{"formula": "monoclinic ScIBr", "sg": "No. 11", "xc": "r2SCAN+D3(BJ)", "formation energy from the elements [eV/atom]": -1.73}
{"formula": "rhombohedral K5CuBi2 intermetallic", "sg": "No. 166", "xc": "PET-OMat-S (machine-learned potential)", "formation energy from the elements [eV/atom]": -0.29}
{"formula": "BaMnP", "sg": "P4/nmm", "xc": "HSE06", "remark": "doubtful: it includes the strain energy of another functional's geometry", "formation energy from the elements [eV/atom]": -0.42}
{"formula": "monoclinic iron germanide (Fe9Ge)", "sg": "No. 12", "xc": "HSE06", "remark": "doubtful: it includes the strain energy of another functional's geometry", "formation energy from the elements [eV/atom]": -0.04}